crystal & space group & theory & remark & result \\
\hline
trigonal V$_{4}$As$_{2}$CN & P$\bar{3}$m1, trigonal & r2SCAN meta-GGA & - & electron-phonon resistivity at 300 K 61.9 μΩ-cm \\
Ca2CuZn3 & R-3m & PET-MAD-S 1.6 (machine-learned potential) & - & Voigt–Reuss–Hill shear modulus 26.02 GPa; VRH-averaged elastic modulus E 67.45 GPa; elastic constant C$_{11}$ 89.78 GPa; elastic constant C$_{12}$ 40.09 GPa; elastic constant C$_{13}$ 34.70 GPa; elastic constant C$_{33}$ 97.17 GPa \\
rhombohedral VGaF$_{6}$ & R$\bar{3}$, rhombohedral & CHGNet 0.3.0 (machine-learned potential) & - & elastic constant C$_{44}$ 44.19 GPa; Poisson's ratio (Hill) 0.099; isotropic aggregate V$_{P}$ 3.956 km s⁻¹; speed of sound (shear waves, polycrystal) 2.639 km s⁻¹; θ$_{D}$ from elastic constants 365.8 K \\
tetragonal Sr$_{2}$GaNbO$_{6}$ & I4/m, tetragonal & AM05 & doubtful & m$_{h}$* (harmonic average over directions) 1.436 m_0 \\